DFT results

Calculations on hafnium mononitride in #187 with PBE (remark: doubtful: it includes the strain energy of another functional's geometry) yield a structural energy difference relative to the P63/mmc form of 361.2 meV per atom.
With PBE, we obtain for CeNiSn in #62 (remark: doubtful: it includes the strain energy of another functional's geometry) a structural energy difference relative to the P63/mmc form of -47.54 meV per atom.
With LDA, we obtain for gallium(II) sulfide in #225 (remark: doubtful: it includes the strain energy of another functional's geometry) a structural energy difference relative to the P63/mmc form of 193.5 meV per atom.
Calculations on nickel antimonide in #216 with MACE-MPA-0 (machine-learned potential) yield a structural energy difference relative to the P63/mmc form of 461.4 meV per atom.